Simulation summary

AlB2-type YSi2(10-10)/Au(110) interface, coincidence cell 4 | r2SCAN+rVV10 | work of interfacial separation: 2.65 J m⁻² | shortest interfacial contact distance: 2.43 Å | contact potential difference: -0.503 eV
NbIr(110)/Mo2B(001) interface | r2SCAN+rVV10 | work of interfacial separation: 6.32 J m⁻² | shortest interfacial contact distance: 2.65 Å | contact potential difference: -0.442 eV
CrB(111)/Cu(111) interface | r2SCAN+rVV10 | work of interfacial separation: 3.44 J m⁻² | shortest interfacial contact distance: 1.97 Å | contact potential difference: 0.177 eV
Pd7Se4(100)/Cu(110) interface, coincidence cell 4 | r2SCAN+rVV10 | work of interfacial separation: 2.58 J m⁻² | shortest interfacial contact distance: 2.39 Å | contact potential difference: 0.656 eV
Ir(100)/δ-NbN(100) interface | r2SCAN+rVV10 | work of interfacial separation: 4.30 J m⁻² | shortest interfacial contact distance: 2.11 Å | contact potential difference: 2.60 eV
Im-3m Na(110) on Pm-3n Nb3Ge(110) | r2SCAN+rVV10 | work of interfacial separation: 1.26 J m⁻² | shortest interfacial contact distance: 2.85 Å | contact potential difference: -1.84 eV
SnWO4(110)/triclinic HfZrO4(101) [baddeleyite (-101)] interface | r2SCAN+rVV10 | work of interfacial separation: 1.14 J m⁻² | shortest interfacial contact distance: 2.06 Å | interface dipole: 2.17 eV
Co2MnSi(110)/Pt(110) interface | r2SCAN+rVV10 | work of interfacial separation: 4.70 J m⁻² | shortest interfacial contact distance: 2.45 Å | contact potential difference: -0.647 eV
Im-3m Na(110) on I4/mcm Ta5Ge3(101) | r2SCAN+rVV10 | work of interfacial separation: 1.26 J m⁻² | shortest interfacial contact distance: 2.87 Å | contact potential difference: -1.39 eV
Cu2ZnSnSe4(100)/Na2O(110) interface | r2SCAN+rVV10 | work of interfacial separation: 0.693 J m⁻² | shortest interfacial contact distance: 1.86 Å | interface dipole: 1.74 eV
ZnSiN2(010)/AlN(11-20) interface, coincidence cell 2 | r2SCAN+rVV10 | work of interfacial separation: 4.96 J m⁻² | shortest interfacial contact distance: 1.78 Å | interface dipole: 0.842 eV
HfSe2(0001)/hexagonal GaN(0001)A interface | r2SCAN+rVV10 | work of interfacial separation: 0.853 J m⁻² | shortest interfacial contact distance: 1.88 Å | interface dipole: 0.800 eV
CaZnF4(112)/cubic GeTe(111) interface | r2SCAN+rVV10 | work of interfacial separation: 0.333 J m⁻² | shortest interfacial contact distance: 2.42 Å | interface dipole: 0.579 eV
V3B2(110)/Ru(0001) interface | r2SCAN+rVV10 | work of interfacial separation: 5.93 J m⁻² | shortest interfacial contact distance: 2.26 Å | contact potential difference: -0.207 eV
cubic CuI(110)/Ca3WO6(001) interface | r2SCAN+rVV10 | work of interfacial separation: 0.735 J m⁻² | shortest interfacial contact distance: 1.84 Å | interface dipole: 1.57 eV
Nb5N6(0001)/WSi2(110) interface | r2SCAN+rVV10 | work of interfacial separation: 2.42 J m⁻² | shortest interfacial contact distance: 2.76 Å | contact potential difference: -0.820 eV